SCAN run on Ir₃CoSb₄Te₄ (R3) (remark: doubtful: it includes the strain energy of another functional's geometry) finished: alloy formation enthalpy from the P213 parent compounds IrSbTe and CoSbTe = 5.709 meV/atom